First-principles data

r²SCAN+D3(BJ) run on antimony dioxide (C2/m) finished: energy of formation = -0.95 eV per atom [measured: SbO2 (phase not stated): formation enthalpy -1.539 eV/atom (298 K)]
PET-OMat-S (machine-learned potential) run on Ag3 S4 Ti1 Tl1 (P-43m) finished: energy of formation = -0.59 eV per atom
PET-OMAD-S+D3(BJ) (machine-learned potential) run on Ba3NAs (P63/mmc) finished: energy of formation = -0.90 eV per atom
LDA run on N6 Nb1 Ta5 (P-6) (remark: doubtful: it includes the strain energy of another functional's geometry) finished: energy of formation = -1.61 eV per atom
HSE06+D3(BJ) run on Ag2TeBr6 (R-3) finished: energy of formation = -0.58 eV per atom
PET-OMat-S+D3(BJ) (machine-learned potential) run on Be2 S5 Sn1 Zn2 (Imm2) finished: energy of formation = -0.81 eV per atom
PBEsol run on Bi1 Br1 Mg1 S2 (C2/m) finished: energy of formation = -1.01 eV per atom
MACE-MPA-0 (machine-learned potential) run on cobalt cyanamide (P63/mmc) finished: energy of formation = 0.26 eV per atom
PET-OMAD-S+D3(BJ) (machine-learned potential) run on Bi4 S3 Te3 (Pmn21) (remark: doubtful: it relaxed to a cell whose proportions differ from the given one's by over 8%) finished: energy of formation = -0.30 eV per atom
LAK run on Br4 Fr5 H1 (I4/m) (remark: doubtful: it includes the strain energy of another functional's geometry) finished: energy of formation = -1.66 eV per atom
LDA run on Pt4Pd3In (I4/mmm) (remark: doubtful: it includes the strain energy of another functional's geometry) finished: energy of formation = -0.21 eV per atom
RPA@r²SCAN run on CsIrS2 (R3m) finished: energy of formation = -0.85 eV per atom
mBEEF run on Ba1 O6 Pd1 Sr1 Zr1 (F-43m) finished: energy of formation = -2.67 eV per atom
PBEsol run on As1 Ge4 Li4 P3 (R3m) finished: energy of formation = -0.32 eV per atom
rev-vdW-DF2 run on BaCu2TiO3Se (P1) (remark: doubtful: it includes the strain energy of another functional's geometry) finished: energy of formation = -1.87 eV per atom
PBEsol run on As1 Cu1 Pd1 (F-43m) finished: energy of formation = -0.09 eV per atom